Simulation summary

gaseous SiCl2(NMe2)2 (name: dichlorobis(dimethylamino)silane) was studied in G0W0@ωB97X-D3(BJ)//ωB97X-D3(BJ) (remark: not checked against measurements), where its binding energy of the occupied level numbered 21 from the HOMO, degenerate sets counted once equals 28.4 eV.